Computed values

compound; space group; case; method; result
Mg5Y; Cmmm; -; r2SCAN+rVV10; density of states N(E) averaged over approximately EF ± 0.4 eV 0.560 states/eV per atom
C2CrMo2N2Ti; P3m1; 1 + 1 superlattice; DFT-r2SCAN; "density of states N(E) averaged over approximately EF ± 0.4 eV 0.351 states/eV per atom; electron spin polarization in an energy window around EF -7.35 %; largest atomic spin magnetic moment 0.557 μB"
Al2CuRu2; I4mm; -; mTASK; density of states N(E) averaged over approximately EF ± 0.4 eV 0.772 states/eV per atom
Cd2Nb4TiZr; Pmmm; 2 + 2 superlattice; HISS; density of states N(E) averaged over approximately EF ± 0.4 eV 0.837 states/eV per atom
Au3Hf2Rh; P4mm; -; DFT (LDA); density of states N(E) averaged over approximately EF ± 0.4 eV 0.449 states/eV per atom
AlGa; Amm2; 1 + 1 superlattice; WC; density of states N(E) averaged over approximately EF ± 0.4 eV 0.396 states/eV per atom
HfSe2Te2Zr; P3m1; 1 + 1 superlattice; BEEF-vdW; density of states N(E) averaged over approximately EF ± 0.4 eV 0.242 states/eV per atom
Hf2Pd2Ni2ZnGa; P-4m2; 2 + 2 superlattice; OFR2; density of states N(E) averaged over approximately EF ± 0.4 eV 0.589 states/eV per atom
BiSnTe3; P2_1/m; -; MS-B86bl; density of states N(E) averaged over approximately EF ± 0.4 eV 0.451 states/eV per atom
TaNbWAl; P4mm; 3 + 3 superlattice; DFT-r2SCAN; density of states N(E) averaged over approximately EF ± 0.4 eV 0.591 states/eV per atom
Cd5Mg5Y2; Pmmm; 1 + 1 superlattice; WC; density of states N(E) averaged over approximately EF ± 0.4 eV 0.528 states/eV per atom
GeHf2Ru2Si; P-6m2; 1 + 1 superlattice; MS-B86bl; density of states N(E) averaged over approximately EF ± 0.4 eV 0.634 states/eV per atom